DFT results

α-Ca(BH₄)₂ (Fddd)
functional: DFT-r2SCAN
energy above the ground-state hull: 0.0 meV/atom
cohesive energy per atom: 3.42 eV atom⁻¹
D_calc: 1.11 g/cm^3
lab value: Ca(BH4)2 (phase not stated): density 1.069 g/cm³

Sr2RhSi (R3m)
functional: r²SCAN+rVV10
imaginary part of the dielectric constant due to interband transitions at 3 eV: 4.6
imaginary part of the dielectric constant due to interband transitions at 5 eV: 3.1